According to scalar-relativistic CCSD(T), the Mn–Ta pair (neutral atoms, isolated) (lowest state identified, spin-unrestricted SCF) (remark: unlike r2SCAN's) has a number of unpaired electrons (nα − nβ) at r = 0.4 Å of 2 and a number of unpaired electrons (nα − nβ) at r = 0.7 Å of 0.00.
At the scalar-relativistic r2SCAN level, the Br–I pair (neutral atoms, isolated) (lowest state identified, spin-unrestricted SCF) shows a number of unpaired electrons (nα − nβ) at r = 1.3 Å of 0.00, a number of unpaired electrons (nα − nβ) at r = 1.4 Å of 0.00, a number of unpaired electrons (nα − nβ) at r = 1.5 Å of 0.00, a number of unpaired electrons (nα − nβ) at r = 1.6 Å of 0.00, a number of unpaired electrons (nα − nβ) at r = 1.8 Å of 0.00 and a number of unpaired electrons (nα − nβ) at r = 2 Å of 0.00.
According to scalar-relativistic ωB97M-V, an isolated pair of neutral Ru and Pt atoms (lowest electronic state found, spin-unrestricted) (remark: unlike r2SCAN's) has a number of unpaired electrons (nα − nβ) at r = 0.45 Å of 0.00 and a number of unpaired electrons (nα − nβ) at r = 1.8 Å of 2.
According to scalar-relativistic PBE0, the Te–Os pair (neutral atoms, isolated) (lowest state identified, spin-unrestricted SCF) (remark: unlike r2SCAN's) has a number of unpaired electrons (nα − nβ) at r = 0.6 Å of 2 and a number of unpaired electrons (nα − nβ) at r = 2 Å of 4.